compound & system & method & remark & lower estimate of log10 of the relative uptake rate, Mo(110) vs. Si3N4, at T = 550 °C & upper limit of log10(R_Mo(110)/R_Si3N4) for uptake at 550 °C \\
\hline
bare Mo(110) versus amorphous Si3N4 with surface densities of 4.3 nm⁻² NH2 and 4.3 nm⁻² NH & initial uptake of MoCl5 after the inhibitor benzaldehyde (100 Pa; a layer with a one-molecule gap in each cell wherever it stays), precursor pressure at the surface 10 Pa & transition-state theory on rev-vdW-DF2//r2SCAN+rVV10 (no better than guessing on published processes) & this method missed its lab check on sticking probabilities; first steps on ideal surfaces, not a film's selectivity; one patch of a glass that a learned potential made; the limits are for a further step that takes 1 s or no time; the slab has a lower form; this approach missed its lab check on selectivity; uptake on Mo(110) may be too high; uptake on Si3N4 may be too high & 0.4 & 1.4 \\